Simulation summary

Calculations on Rh(CH2CHCHCH2)Cp adsorbed on Rh(211) precovered with 7.3 CO per nm² (A = 1.78 nm²) with rev-vdW-DF2 (remark: this method missed its lab check on clean surfaces) yield a formation energy (against Rh(CH2CHCHCH2)Cp(g)) of -3.11 eV.
With optB88-vdW//rev-vdW-DF2, we obtain for adsorbed CH3C(CH2)C(CH3)CH3 on Al/Ru-terminated RuAl(110) (remark: the same calculation in rev-vdW-DF2 missed its lab check) a formation energy relative to CH4(g) and H2(g) of 3.45 eV.
With r2SCAN+rVV10//rev-vdW-DF2, we obtain for atomic Al adsorbed on Al-terminated D023-ZrAl3(110) (remark: the same calculation in rev-vdW-DF2 missed its lab check) a formation energy relative to Al(s) of 0.05 eV.
With RPBE//rev-vdW-DF2, we obtain for SiCl3 at Ni-terminated Ni2Si(100) (δ phase, b < a < c axis convention) precovered by 2.9 PF3 per nm² (A = 1.05 nm²) (remark: the same calculation in rev-vdW-DF2 missed its lab check on clean surfaces) an E_form (ref. HCl(g), SiH4(g), H2(g)) of -2.08 eV and an E_ads − E_ads(clean surface), positive if weaker of 0.72 eV.